First-principles data

Task: estimate the r2SCAN+rVV10 result for the (11-20) surface of CaPtSc6I12 in R-3.
Answer: CO adsorption energy E_ads from the exchange-correlation functional used in this trial -0.71 eV and adsorbate bond length d(CO) 1.128 Å

Task: estimate the r2SCAN+rVV10 result for a (11-20)-oriented rhombohedral LiSc6RhBr12 surface in R-3, rhombohedral.
Answer: CO adsorption energy E_ads from the exchange-correlation functional used in this trial -0.64 eV and adsorbate bond length d(CO) 1.125 Å

Q: What does DFT-r2SCAN give for a (01-12)-oriented rhombohedral LuScCl6 surface in R-3, rhombohedral?
A: The CO adsorption energy E_ads from the exchange-correlation functional used in this trial is -0.61 eV.

Q: What does DFT-r2SCAN give for a (010)-oriented orthorhombic Li2GaRhTi2O8 surface in P212121, orthorhombic?
A: The CO adsorption energy E_ads from the exchange-correlation functional used in this trial is -1.94 eV.

Task: estimate the DFT-r2SCAN result for a (010)-oriented orthorhombic lutetium fluoride surface.
Answer: CO adsorption energy E_ads from the exchange-correlation functional used in this trial -0.37 eV